PbO2 in C2/m, No. 12, at 6 GPa
functional: HSE06
theoretical smallest direct gap: 0.531 eV

Ta4CP2N in P-3m1, No. 164, on the lattice of V4CP2N
functional: rev-vdW-DF2
density of states within about 0.2 eV of the Fermi level: 0.391 states/eV per atom

W2Nb in Cmcm, No. 63
functional: r²SCAN
lowest optical phonon at the zone centre (negative if imaginary): 123.0 cm⁻¹

Ca2ZnRu2 in C2/m, No. 12
functional: HISS
theoretical band gap: 0.00 eV